Computed values

Q: What does PBEsol+SOC give for the Cu-Co-Al compound CuCo3Al2 in P4/mmm?
A: The net moment is 0.17 μB/atom.

Q: What does r²SCAN give for the potassium lanthanum manganese oxide KLa2MnO5 in Immm (spins up-up-down)?
A: The net moment is 0.15 μB/atom.

Q: What does LDA give for the strontium chromium oxide Sr2Cr3O5 in Cmmm?
A: The net moment is 1.04 μB/atom.

Q: What does rev-vdW-DF2 give for WV2S4Se2 in P3m1?
A: The net moment is 0.16 μB/atom.

Q: What does LDA give for UPd2Si2 in I4/mmm (+3.6% biaxial strain in the (001) plane)?
A: The net moment is 0.00 μB/atom.

Task: estimate the PBEsol+SOC result for TiPt3SiGe in P-6m2.
Answer: net moment 0.08 μB/atom

Task: estimate the r²SCAN result for CoMnO2F2 in Cmmm (remark: not the ground state).
Answer: net moment 1.08 μB/atom

Q: What does HSE06 give for the Fe-Co-Ga compound Fe2Co2Ga in R-3m?
A: The net moment is 1.82 μB/atom.

Q: What does PBEsol give for the manganese ruthenium antimonide MnRu2Sb in Fm-3m?
A: The net moment is 1.01 μB/atom.

Task: estimate the PBEsol result for MgCrF5 in C2/c (spins parallel).
Answer: net moment 0.43 μB/atom

Task: estimate the r²SCAN result for the Mn-Pb compound MnPb4 in Fmmm (-1% biaxial strain in the (001) plane) (remark: not the ground state).
Answer: net moment 0.00 μB/atom

Q: What does PBEsol give for Ti2Br5Cl in Amm2 (on the lattice of Zr2Br5Cl)?
A: The net moment is 0.12 μB/atom.